First-principles data

acid hydrolysis of the Si–N bond in the silicon nitride cluster model Si(OH)3-NHSiH3 by H3O⁺ in aqueous solution, 2 additional explicit water molecules, 1 M etchant, associative mechanism by ωB97M-V/SMD//B3LYP-D4 (remark: this method missed its lab check) => Gibbs energy of the reactant complex relative to the separated reactants (25 °C) 15.2 kJ/mol, Gibbs energy of the first transition state relative to the separated reactants (Si-O forms, 25 °C) 23.6 kJ/mol, Gibbs energy of the intermediate relative to the separated reactants (adduct, 25 °C) 5.9 kJ/mol, Gibbs energy of the second transition state relative to the separated reactants (Si-N breaks and H transfer, 25 °C) 34.3 kJ/mol, Gibbs energy of the product complex relative to the separated reactants (25 °C) -43.4 kJ/mol
the aqueous cleavage of the Sc-O bond of ScF2(H2O)-OSc(OH)2(H2O) (a cluster model of Sc2O3) by acid hydrolysis with H3O⁺, 3 further explicit waters, etchant at 1 mol/L, hydrolysis by PBE0-D3(BJ)/SMD//B3LYP-D4 (remark: this method missed its lab check; includes the metal's uptake of water; the metal may hold too few waters; forms with a further bridge, which can be much lower, were left out) => Gibbs energy of the reactant complex relative to the separated reactants (25 °C) -105.2 kJ/mol, Gibbs energy of the transition state relative to the separated reactants (Sc-O breaks, 25 °C) -63.4 kJ/mol
the aqueous cleavage of the Mo-O bond of MoO2(OH)-OMoO2OH (a cluster model of MoO3) by NH2OH (by its O), 3 further explicit waters, etchant at 1 mol/L, a path on which the metal first binds the new group by r2SCAN-D4/SMD//B3LYP-D4 (remark: this method missed its lab check; includes the metal's uptake of water; the metal may hold too few waters; forms with a further bridge, which can be much lower, were left out) => Gibbs energy of the reactant complex relative to the separated reactants (25 °C) -42.9 kJ/mol, Gibbs energy of the first transition state relative to the separated reactants (Mo-O forms and H transfer, 25 °C) -34.0 kJ/mol, Gibbs energy of the intermediate relative to the separated reactants (with the bond whole and a new group other than water on the metal, 25 °C) -48.0 kJ/mol, Gibbs energy of the second transition state relative to the separated reactants (Mo-O breaks, 25 °C) -11.9 kJ/mol, Gibbs energy of the product complex relative to the separated reactants (25 °C) -21.1 kJ/mol
neutral Ge–Si bond hydrolysis in GeH2(SiH3)–SiH3 (SiGe cluster model) in water, microsolvated with 1 extra H2O, in neat H2O, adduct-free direct route by PBE0-D3(BJ)/SMD//B3LYP-D4 (remark: this method missed its lab check) => Gibbs energy of the reactant complex relative to the separated reactants (25 °C) 16.4 kJ/mol, Gibbs energy of the transition state relative to the separated reactants (Ge-O forms, Ge-Si breaks and H transfer, 25 °C) 201.0 kJ/mol, Gibbs energy of the product complex relative to the separated reactants (25 °C) 41.6 kJ/mol
HF-assisted oxidation of Si(OSiH3)(SiH3)2-H at its Si-H bond by H2O2 in aqueous solution (Si native oxide cluster model), 3 extra explicit H2O, preassociated etchant at 1 mol/L, multistep oxidation by ωB97M-V/C-PCM//B3LYP-D4 (remark: this method missed its lab check) => Gibbs energy of the reactant complex relative to the separated reactants (25 °C) 31.1 kJ/mol, Gibbs energy of the first transition state relative to the separated reactants (Si-O forms and 3 H transfers, 25 °C) 91.1 kJ/mol, Gibbs energy of the intermediate relative to the separated reactants (adduct, 25 °C) 86.5 kJ/mol, Gibbs energy of the second transition state relative to the separated reactants (H-O forms, Si-H breaks, O-O breaks and H transfer, 25 °C) 122.5 kJ/mol, Gibbs energy of the product complex relative to the separated reactants (25 °C) -415.6 kJ/mol
the aqueous cleavage of the Si-O bond of Si(OH)3-OAs(OH)2 (a cluster model of arsenic-doped oxide) by HF2⁻ with NH4⁺, 3 further explicit waters, etchant at 1 mol/L, its parts already together, associative path by ωB97M-V/C-PCM//B3LYP-D4 (remark: this method missed its lab check) => Gibbs energy of the reactant complex relative to the separated reactants (25 °C) 22.0 kJ/mol, Gibbs energy of the first transition state relative to the separated reactants (Si-F forms, 25 °C) 45.1 kJ/mol, Gibbs energy of the first intermediate relative to the separated reactants (adduct, 25 °C) 21.0 kJ/mol, Gibbs energy of the second transition state relative to the separated reactants (H transfer, 25 °C) 35.9 kJ/mol, Gibbs energy of the second intermediate relative to the separated reactants (adduct, 25 °C) 34.5 kJ/mol, Gibbs energy of the product complex relative to the separated reactants (25 °C) 0.2 kJ/mol
rupture of the Si–N linkage upon OH⁻ attack on Si(NH2)2F–NHSiH3 (a molecular model of silicon nitride) in aqueous media, 6 additional explicit water molecules, 1 M etchant, associative mechanism by LC-ωPBE-D3(BJ)/SMD//B3LYP-D4 (remark: this method missed its lab check) => Gibbs energy of the reactant complex relative to the separated reactants (25 °C) 28.0 kJ/mol, Gibbs energy of the first transition state relative to the separated reactants (Si-O forms and H transfer, 25 °C) 51.3 kJ/mol, Gibbs energy of the first intermediate relative to the separated reactants (adduct, 25 °C) -17.6 kJ/mol, Gibbs energy of the second transition state relative to the separated reactants (H transfer, 25 °C) 13.3 kJ/mol, Gibbs energy of the second intermediate relative to the separated reactants (adduct, 25 °C) 9.9 kJ/mol, Gibbs energy of the product complex relative to the separated reactants (25 °C) -50.3 kJ/mol
Ge–Ge oxidation in GeH2(GeH3)–GeH3 (Ge cluster model) by HO2⁻(aq), single-step oxidation in 1 M etchant, 6 extra water molecules treated explicitly by r2SCAN-D4/SMD//B3LYP-D4 (remark: this method missed its lab check) => Gibbs energy of the reactant complex relative to the separated reactants (25 °C) 22.0 kJ/mol, Gibbs energy of the transition state relative to the separated reactants (2 Ge-O bonds form, Ge-Ge breaks and O-O breaks, 25 °C) 85.3 kJ/mol, Gibbs energy of the product complex relative to the separated reactants (25 °C) -318.5 kJ/mol
reaction of the OH⁻ anion with TaO(OH)2–OTaO(OH)2 (model compound for Ta2O5) that cleaves the Ta–O linkage in water, 4 extra explicit H2O, [etchant] = 1 M, hydrolysis pathway by LC-ωPBE-D3(BJ)/SMD//B3LYP-D4 (remark: this method missed its lab check; includes the metal's uptake of water; the metal may hold too few waters; forms with a further bridge, which can be much lower, were left out) => Gibbs energy of the reactant complex relative to the separated reactants (25 °C) -146.7 kJ/mol, Gibbs energy of the transition state relative to the separated reactants (Ta-O breaks, 25 °C) -90.4 kJ/mol, Gibbs energy of the product complex relative to the separated reactants (25 °C) -116.8 kJ/mol
silicon–oxygen bond rupture by the combined action of HF and H3PO4 in water for the Si(OSiH3)(CH3)2–OSiH3 cluster representing a low-k organosilicate, explicit solvation by 3 extra waters, 1 molar etchant in preassociated form, associative channel by ωB97M-V/SMD//B3LYP-D4 (remark: this method missed its lab check) => Gibbs energy of the reactant complex relative to the separated reactants (25 °C) 31.4 kJ/mol, Gibbs energy of the first transition state relative to the separated reactants (Si-F forms and H transfer, 25 °C) 83.8 kJ/mol, Gibbs energy of the intermediate relative to the separated reactants (adduct, 25 °C) 82.4 kJ/mol, Gibbs energy of the product complex relative to the separated reactants (25 °C) 12.8 kJ/mol
the aqueous cleavage of the Zr-O bond of Zr(OH)F2-OZr(OH)3 (a cluster model of ZrO2) by F⁻, 3 further explicit waters, etchant at 1 mol/L, a path on which the metal first binds the new group by LC-ωPBE-D3(BJ)/SMD//B3LYP-D4 (remark: this method missed its lab check; includes the metal's uptake of water; the metal may hold too few waters; forms with a further bridge, which can be much lower, were left out) => Gibbs energy of the reactant complex relative to the separated reactants (25 °C) -59.0 kJ/mol, Gibbs energy of the first transition state relative to the separated reactants (Zr-F forms and H transfer, 25 °C) -42.4 kJ/mol, Gibbs energy of the first intermediate relative to the separated reactants (with the bond whole and a new group other than water on the metal, 25 °C) -109.1 kJ/mol, Gibbs energy of the second transition state relative to the separated reactants (H transfer, 25 °C) -70.1 kJ/mol, Gibbs energy of the second intermediate relative to the separated reactants (with the bond whole and a new group other than water on the metal, 25 °C) -128.3 kJ/mol, Gibbs energy of the third transition state relative to the separated reactants (Zr-O breaks, 25 °C) -61.8 kJ/mol
reaction of the HF2⁻ anion with SiH2(GeH3)–GeH3 (model compound for SiGe) that cleaves the Si–Ge linkage in water, 2 additional explicit water molecules, 1 M etchant, associative mechanism by ωB97M-V/SMD//B3LYP-D4 (remark: this method missed its lab check) => Gibbs energy of the reactant complex relative to the separated reactants (25 °C) 28.3 kJ/mol, Gibbs energy of the first transition state relative to the separated reactants (Si-F forms, 25 °C) 59.1 kJ/mol, Gibbs energy of the first intermediate relative to the separated reactants (adduct, 25 °C) 54.9 kJ/mol, Gibbs energy of the second intermediate relative to the separated reactants (with the bond broken and a new group on the center, 25 °C) 74.0 kJ/mol, Gibbs energy of the third transition state relative to the separated reactants (Si-F forms and 2 H transfers, 25 °C) 80.3 kJ/mol, Gibbs energy of the product complex relative to the separated reactants (25 °C) -58.7 kJ/mol
rupture of the Sn–O linkage of SnF3–OSi(OH)3 (a molecular model of tin silicate) on reaction with H3PO4 in water, 3 extra explicit H2O, [etchant] = 1 M, incoming ligand coordinates to the metal first by LC-ωPBE-D3(BJ)/SMD//B3LYP-D4 (remark: this method missed its lab check; includes the metal's uptake of water; the metal may hold too few waters; forms with a further bridge, which can be much lower, were left out) => Gibbs energy of the reactant complex relative to the separated reactants (25 °C) -120.1 kJ/mol, Gibbs energy of the first transition state relative to the separated reactants (Sn-O forms, 25 °C) -62.3 kJ/mol, Gibbs energy of the first intermediate relative to the separated reactants (with the bond whole and a new group other than water on the metal, 25 °C) -132.9 kJ/mol, Gibbs energy of the second intermediate relative to the separated reactants (with the bond whole and a new group other than water on the metal, 25 °C) -106.5 kJ/mol, Gibbs energy of the third transition state relative to the separated reactants (Sn-O breaks, 25 °C) -67.7 kJ/mol, Gibbs energy of the product complex relative to the separated reactants (25 °C) -121.5 kJ/mol
oxidation of the Ge–Si bond in the SiGe cluster model Ge(OH)3-SiH3 by ClO⁻ in water, with 3 extra water molecules treated explicitly, 1 mol L⁻¹ etchant, oxidation via a multistep mechanism by r2SCAN-D4/SMD//B3LYP-D4 (remark: this method missed its lab check) => Gibbs energy of the reactant complex relative to the separated reactants (25 °C) 17.2 kJ/mol, Gibbs energy of the first transition state relative to the separated reactants (Si-O forms, 25 °C) 23.9 kJ/mol, Gibbs energy of the intermediate relative to the separated reactants (with the bond whole, 25 °C) 9.8 kJ/mol, Gibbs energy of the second transition state relative to the separated reactants (Ge-O forms, Ge-Si breaks and O-Cl breaks, 25 °C) 28.3 kJ/mol, Gibbs energy of the product complex relative to the separated reactants (25 °C) -413.9 kJ/mol
splitting of the Ge-Ge bond by HF under aqueous conditions in the GeH2(GeH3)-GeH3 cluster representing germanium, no further explicit waters, etchant at 1 mol/L, direct path with no adduct by DLPNO-CCSD(T)/CBS//B3LYP-D4 plus ωB97M-V/SMD solvation (remark: this method missed its lab check) => Gibbs energy of the reactant complex relative to the separated reactants (25 °C) 22.4 kJ/mol, Gibbs energy of the transition state relative to the separated reactants (Ge-F forms, Ge-Ge breaks and H transfer, 25 °C) 208.9 kJ/mol, Gibbs energy of the product complex relative to the separated reactants (25 °C) 12.7 kJ/mol
reaction of the OH⁻ anion with AlCl2(H2O)–NH2 (model compound for AlN) that cleaves the Al–N linkage in water, 3 extra explicit H2O, [etchant] = 1 M, hydrolysis pathway by ωB97M-V/SMD//B3LYP-D4 (remark: this method missed its lab check; includes the metal's uptake of water; the metal may hold too few waters) => Gibbs energy of the reactant complex relative to the separated reactants (25 °C) -58.7 kJ/mol, Gibbs energy of the transition state relative to the separated reactants (Al-N breaks, 25 °C) -28.9 kJ/mol, Gibbs energy of the product complex relative to the separated reactants (25 °C) -62.1 kJ/mol
aqueous-phase scission of the gallium–oxygen bond in Ga(OH)F(H2O)-OGa(OH)2(H2O) (a molecular model for Ga2O3) by HCl, via initial addition of the incoming ligand to the metal, 1 M etchant as a preformed complex, 3 added explicit waters by PBE0-D3(BJ)/SMD//B3LYP-D4 (remark: this method missed its lab check; includes the metal's uptake of water; the metal may hold too few waters; forms with a further bridge, which can be much lower, were left out) => Gibbs energy of the reactant complex relative to the separated reactants (25 °C) -48.1 kJ/mol, Gibbs energy of the first transition state relative to the separated reactants (Ga-Cl forms, 25 °C) -9.4 kJ/mol, Gibbs energy of the second transition state relative to the separated reactants (Ga-O breaks, 25 °C) -2.7 kJ/mol, Gibbs energy of the product complex relative to the separated reactants (25 °C) -28.6 kJ/mol
aqueous cleavage of the Si-O bond of Si(OH)2F-OH by two HF, explicit solvation by 3 extra waters, 1 molar etchant in preassociated form, associative channel by ωB97M-V/C-PCM//B3LYP-D4 (remark: this method missed its lab check) => Gibbs energy of the reactant complex relative to the separated reactants (25 °C) 21.4 kJ/mol, Gibbs energy of the first transition state relative to the separated reactants (Si-F forms and 4 H transfers, 25 °C) 53.1 kJ/mol, Gibbs energy of the intermediate relative to the separated reactants (adduct, 25 °C) 16.6 kJ/mol, Gibbs energy of the second transition state relative to the separated reactants (Si-O breaks, 25 °C) 25.5 kJ/mol, Gibbs energy of the product complex relative to the separated reactants (25 °C) -2.4 kJ/mol
aqueous cleavage of the Si-O bond of SiF3-OAl(OH)3⁻ (a cluster model of a silicate of Al) by F⁻, 3 additional explicit water molecules, 1 M etchant, associative mechanism by LC-ωPBE-D3(BJ)/SMD//B3LYP-D4 (remark: this method missed its lab check; continuum solvation is poor at so high a charge; includes the metal's uptake of water; the metal may hold too few waters; forms with a further bridge, which can be much lower, were left out) => Gibbs energy of the reactant complex relative to the separated reactants (25 °C) 41.7 kJ/mol, Gibbs energy of the first intermediate relative to the separated reactants (adduct, 25 °C) 8.9 kJ/mol, Gibbs energy of the second transition state relative to the separated reactants (Si-O forms, 25 °C) 41.1 kJ/mol, Gibbs energy of the second intermediate relative to the separated reactants (adduct, 25 °C) 29.3 kJ/mol, Gibbs energy of the third transition state relative to the separated reactants (2 H transfers, 25 °C) 49.7 kJ/mol, Gibbs energy of the third intermediate relative to the separated reactants (adduct, 25 °C) 16.5 kJ/mol
the aqueous oxidation of the Si-Si bond of Si(OH)3-Si(SiH3)3 (a cluster model of silicon) by H2O2, 3 further explicit waters, etchant at 1 mol/L, multistep oxidation by PBE0-D3(BJ)/SMD//B3LYP-D4 (remark: this method missed its lab check) => Gibbs energy of the reactant complex relative to the separated reactants (25 °C) 11.9 kJ/mol, Gibbs energy of the intermediate relative to the separated reactants (adduct, 25 °C) 78.1 kJ/mol, Gibbs energy of the second transition state relative to the separated reactants (Si-O forms, Si-Si breaks, O-O breaks and 2 H transfers, 25 °C) 80.4 kJ/mol, Gibbs energy of the product complex relative to the separated reactants (25 °C) -482.3 kJ/mol
aqueous cleavage of the Si-O bond of Si(CH2OH)(OH)2-OSiH3 (a cluster model of a low-k film or a silane's monolayer) by HF, 3 additional explicit water molecules, 1 M etchant, associative mechanism by r2SCAN-D4/SMD//B3LYP-D4 (remark: this method missed its lab check) => Gibbs energy of the reactant complex relative to the separated reactants (25 °C) 10.8 kJ/mol, Gibbs energy of the first transition state relative to the separated reactants (Si-F forms, 25 °C) 39.0 kJ/mol, Gibbs energy of the first intermediate relative to the separated reactants (adduct, 25 °C) 29.0 kJ/mol, Gibbs energy of the second transition state relative to the separated reactants (2 H transfers, 25 °C) 28.9 kJ/mol, Gibbs energy of the second intermediate relative to the separated reactants (adduct, 25 °C) 31.8 kJ/mol, Gibbs energy of the third transition state relative to the separated reactants (Si-O breaks, 25 °C) 37.1 kJ/mol
aqueous oxalic acid attack breaking the Zr-O bond of Zr(OH)3-OZr(OH)3 (ZrO2 cluster model), 3 extra explicit H2O, [etchant] = 1 M, incoming ligand coordinates to the metal first by ωB97M-V/SMD//B3LYP-D4 (remark: this method missed its lab check; includes the metal's uptake of water; the metal may hold too few waters; forms with a further bridge, which can be much lower, were left out) => Gibbs energy of the reactant complex relative to the separated reactants (25 °C) -86.4 kJ/mol, Gibbs energy of the first intermediate relative to the separated reactants (with the bond whole and a new group other than water on the metal, 25 °C) -124.4 kJ/mol, Gibbs energy of the second transition state relative to the separated reactants (Zr-O forms, 25 °C) -118.9 kJ/mol, Gibbs energy of the second intermediate relative to the separated reactants (with the bond whole and a new group other than water on the metal, 25 °C) -157.0 kJ/mol, Gibbs energy of the third transition state relative to the separated reactants (Zr-O breaks, 25 °C) -112.2 kJ/mol, Gibbs energy of the product complex relative to the separated reactants (25 °C) -150.3 kJ/mol
Si–N bond-breaking reaction of Si(NH2)2(OH)-NH2 (a cluster representing silicon nitride) with HF and H3PO4 in water, explicit solvation by 3 extra waters, 1 molar etchant in preassociated form, associative channel by LC-ωPBE-D3(BJ)/SMD//B3LYP-D4 (remark: this method missed its lab check) => Gibbs energy of the reactant complex relative to the separated reactants (25 °C) -25.4 kJ/mol, Gibbs energy of the first transition state relative to the separated reactants (Si-F forms and H transfer, 25 °C) -11.7 kJ/mol, Gibbs energy of the first intermediate relative to the separated reactants (adduct, 25 °C) -56.2 kJ/mol, Gibbs energy of the second intermediate relative to the separated reactants (adduct, 25 °C) -41.2 kJ/mol, Gibbs energy of the third intermediate relative to the separated reactants (adduct, 25 °C) -101.2 kJ/mol, Gibbs energy of the fourth intermediate relative to the separated reactants (adduct, 25 °C) -75.5 kJ/mol
the aqueous cleavage of the Si-O bond of Si(CH2CH2CF3)(OH)2-OSiH3 (a cluster model of a low-k film or a silane's monolayer) by HF, 3 further explicit waters, etchant at 1 mol/L, associative path by r2SCAN-D4/SMD//B3LYP-D4 (remark: this method missed its lab check) => Gibbs energy of the reactant complex relative to the separated reactants (25 °C) 14.4 kJ/mol, Gibbs energy of the first transition state relative to the separated reactants (Si-F forms and H transfer, 25 °C) 56.7 kJ/mol, Gibbs energy of the first intermediate relative to the separated reactants (adduct, 25 °C) 51.3 kJ/mol, Gibbs energy of the second intermediate relative to the separated reactants (adduct, 25 °C) 50.0 kJ/mol, Gibbs energy of the product complex relative to the separated reactants (25 °C) 9.7 kJ/mol